First-principles data

With PBEsol barriers and modes in the five-frequency model, we obtain for Sb in Cu at 250 °C and −0.5 GPa (remark: positive pressure is hydrostatic tension) a log10 of the solute's D in cm²/s of -18.83.

With PBEsol barriers and modes in the five-frequency model, we obtain for Tl dissolved in Ir at 800°C under +1.5 GPa (remark: positive pressure is hydrostatic tension) a log10 of the solute's D in cm²/s of -21.48.

Calculations on copper containing trace arsenic at 500 °C with PBEsol barriers and modes in the five-frequency model yield a log10 of the solute's D in cm²/s of -13.67.

With PBEsol barriers and modes in the five-frequency model, we obtain for Au dissolved in Cu at 600°C under −0.8 GPa (remark: positive pressure is hydrostatic tension) a log10 of the solute's D in cm²/s of -13.89.